the elementary step SiHN(C(CH₃)(NCH₃))(CH₃)* → SiN(C(CH₃)(NCH₃))(CH₃)* + H* on the (111) surface of nickel was studied in RPBE//rev-vdW-DF2, where its activation energy (E_a) relative to the adsorbed reactant state equals 0.85 eV.

Within RPBE//rev-vdW-DF2, the surface reaction AlH(CH₃)F* → AlH(CH₃)* + F* on the Al-terminated γ-TiAl(110) surface is found to have an activation energy (E_a) relative to the adsorbed reactant state of 0.38 eV and a transition-state energy relative to the gas-phase reactant of -0.87 eV.

Within RPBE//rev-vdW-DF2, the reaction SiO* → O* + Si* on Mo(110) precovered with 10.7 O per nm² (1.12 nm² cell) (remark: the layer has a lower arrangement that the search missed; the saddle has no imaginary mode on a rigid slab; the layer rearranges into a higher form than its reference, and a lower one may exist) is found to have an activation energy (E_a) relative to the adsorbed reactant state of 0.82 eV, a reverse reaction barrier with respect to separately adsorbed products of 1.20 eV and a difference in gas-referenced transition-state energy between the covered and clean surfaces (covered − clean) of 1.42 eV.

the reaction AlH3I* → AlH3* + I* on Al-terminated θ-CuAl2(001) was studied in r²SCAN+rVV10//rev-vdW-DF2 (remark: the same calculation in rev-vdW-DF2 missed its lab check), where its activation energy (E_a) relative to the adsorbed reactant state equals 0.30 eV.

the decomposition of surface-bound CCO to surface-bound C2 and oxygen adatom on Ru(101̄1) was studied in RPBE//rev-vdW-DF2, where its activation energy (E_a) relative to the adsorbed reactant state equals 1.85 eV.

the reaction SiH2SiH2* → 2 SiH2* on Si/Ti-terminated C54-TiSi2(131) (axes a < b < c) was studied in optB88-vdW//rev-vdW-DF2 (remark: the same calculation in rev-vdW-DF2 missed its lab check; the saddle has no imaginary mode on a rigid slab; the barrier may be too low, as DFT didn't follow the whole path), where its activation energy (E_a) relative to the adsorbed reactant state equals 0.24 eV.

the decomposition of surface-bound CH₂NH to surface-bound CHNH and hydrogen adatom on Co(0001) was studied in rev-vdW-DF2 (remark: this method missed its lab check), where its activation energy (E_a) relative to the adsorbed reactant state equals 0.23 eV and its transition-state energy relative to the gas-phase reactant equals -1.30 eV.

the dissociation step Al(CH₃)₃(ad) → Al(CH₃)₂(ad) + CH₃(ad) on Rh(111) precovered with 3.0 × 10¹⁴ CH₃/cm² (in-plane cell area 1.01 nm²) was studied in r²SCAN+rVV10//rev-vdW-DF2 (remark: the same calculation in rev-vdW-DF2 missed its lab check on clean surfaces' barriers; the layer rearranges into a higher form than its reference, and a lower one may exist; the search may have missed a lower arrangement of the layer; only an estimate, as no saddle converged; the slab's lower magnetic state isn't used), where its activation energy (E_a) relative to the adsorbed reactant state equals 0.29 eV, its transition-state energy relative to the gas-phase reactant equals -2.09 eV and its difference in gas-referenced transition-state energy between the covered and clean surfaces (covered − clean) equals 0.55 eV.

Al(CH₃)₂Cl₂* → Al(CH₃)₂Cl* + Cl* on the Al-terminated Al₃Ta(110) surface was studied in RPBE//rev-vdW-DF2 (remark: an earlier saddle may be higher), where its activation energy (E_a) relative to the adsorbed reactant state equals 0.73 eV.

Within optB88-vdW//rev-vdW-DF2, the decomposition of surface-bound CH₃CH₂CH₂C to surface-bound CH₃CH₂CHC and hydrogen adatom on Ir(211) (remark: the same calculation in rev-vdW-DF2 missed its lab check) is found to have an activation energy (E_a) relative to the adsorbed reactant state of 0.52 eV.

the reaction SiI2OCH(CH2N(CH3)2)(CH3)* → dmap* + SiI2* on Ni/Si-terminated NiSi(111) (dmap: 1-dimethylamino-2-propoxide) was studied in RPBE//rev-vdW-DF2, where its activation energy (E_a) relative to the adsorbed reactant state equals 0.70 eV.

the decomposition of surface-bound CH₃CHOH to surface-bound CH₃CHO and hydrogen adatom on Cu(111) was studied in r²SCAN+rVV10//rev-vdW-DF2 (remark: the same calculation in rev-vdW-DF2 missed its lab check), where its activation energy (E_a) relative to the adsorbed reactant state equals 0.84 eV.